At the PBEsol level, the solute Ge on the (111) surface of Cu (space group Fm-3m) (unreconstructed, with the B step (close-packed, with a triangular microfacet), on the vicinal (332) surface with terraces 11.7 Å wide, one Ge per 7.6 Å of step, with Ge as an adatom on the terrace, in an hcp hollow) (remark: converged only to about 0.04 eV) shows a change in the work function from the clean surface's of -0.03 eV.

At the PBEsol level, a foreign In atom on the (111) crystal face of Co (cobalt metal) (space group Fm-3m) (vicinal (332) face without reconstruction, 11.3 Å terraces separated by close-packed B ledges (triangular microfacets), one ledge-attached In adatom per 7.3 Å of ledge) (remark: converged only to about 0.04 eV) shows a change in the work function from the clean surface's of -0.12 eV.